{"compound": "gas-phase DI channel e⁻ + AuCl(CO) → 2e⁻ + Au(CO)⁺ + Cl", "method": "r2SCAN-D4//ωB97X-D3(BJ)", "remark": "not checked against measurements", "thermodynamic threshold energy at 0 K [eV]": 12.58}
{"compound": "native copper oxide modeled as Cu2O(100) with 5.6 bridging OH nm⁻²", "system": "reaction HfCp(OMe)3 → Hf(C5H5)(OMe)2* + OMe* (with one of the surface's OH pulled off it and onto the Hf, so that the unit has no bond to the surface; HfCp(OMe)3 = (cyclopentadienyl)trimethoxohafnium), 1.43 nm² cell, gas at 10 Pa", "method": "transition-state theory on rev-vdW-DF2//r2SCAN+rVV10", "remark": "this method missed its lab check on sticking probabilities; with estimated vibrations", "decadic logarithm of the rate coefficient in s⁻¹ for reaction out of the adsorbed state at 250 °C": 9.1}